orthorhombic ordered Mg0.5Zn0.5O (Pmc21), point defect Ge_Mg, alloy with an ordered atomic arrangement | DFT-r2SCAN (remark: this charge state isn't settled) | distance between Ge and its nearest neighbor O in the +2 charge state 1.79 Å | displacement of Ge from the lattice site in charge state +2 0.03 Å | distance between Ge and its nearest neighbor O in the 0 charge state 1.95 Å | displacement of Ge from the lattice site in charge state 0 0.07 Å